First-principles data

| Formula | Symmetry | Case | Method | Remark | Result | experimental value |
|---|---|---|---|---|---|---|
| NScSnZr | No. 164 | keeping the ScTiSnN lattice | HSE12+SOC | - | calculated band gap 0.00 eV | - |
| AlAs2In2P | No. 8 | - | r²SCAN | - | electron effective mass 0.08 electron masses | - |
| RbNaSb2S4 | C2 | - | HSE06 | - | calculated smallest direct gap 2.330 eV | - |
| Sn7Ge3Si2 | P3m1 | - | PBEsol | - | formation energy 0.09 eV per atom | - |
| Nb2Sb3Ta | No. 44 | under an applied pressure of 3 GPa | PBEsol | without LO-TO splitting | highest zone-center phonon 254 cm⁻¹ | - |
| NbCoPtSi2 | I-4m2 | - | LDA | doubtful: it includes the strain energy of another functional's geometry | formation energy -0.57 eV per atom | - |
| IrRuW2 | No. 123 | - | PBEsol | - | resistivity times mean free path, ρλ (mean over directions) 5.957 10⁻¹⁶ Ω m²; resistivity times mean free path, ρλ (in the basal plane) 4.947 10⁻¹⁶ Ω m²; resistivity times mean free path, ρλ (along c) 10.07 10⁻¹⁶ Ω m²; Poisson's ratio (Hill average) 0.284; longitudinal speed of sound in a polycrystal 5.559 km/s; transverse speed of sound in a polycrystal 3.051 km/s | - |
| rock-salt MgSe | - | -0.75% strain applied along the [111] axis | r²SCAN | - | lattice constant a 5.456 Å; density 4.224 g/cm³; mean distance to the nearest neighbour 2.728 Å; shortest distance from Se to its first shell of neighbours 2.728 Å; longest distance from Se to its first shell of neighbours 2.728 Å; mean transverse strain 0.159 % | unstrained MgSe (rock salt, Fm-3m): density 4.2 g/cm³; unstrained MgSe (rock-salt, Fm-3m): a = 5.45 Å (298 K) |